[r²SCAN] C3N4Ti4V3 (#160), manganese replacing vanadium (Mn(V)) (site 3 of 3), 16.7% Mn (remark: doubtful): maximum site-projected spin moment = 3.704 Bohr magnetons